Simulation summary

[Boltzmann equation in r2SCAN] PdPtS₂ in P4₂/m, temperature: 300: isotropic average of the lattice thermal conductivity at 300 K at the r2SCAN level = 22.7 W/mK, worst-direction phonon thermal conductivity k_ph at 300 K (Boltzmann transport, r2SCAN) = 22.46 W/mK, anisotropy factor κ_lat(max)/κ_lat(min) at T = 300 K from the BTE with the r2SCAN meta-GGA = 1.03, average relative linewidth ⟨Γ/ω⟩ at 300 K from the r2SCAN phonon Boltzmann equation = 0.20 %, off-diagonal fraction κ_OD/κ_L at 300 K (BTE, r2SCAN) = 0.00 %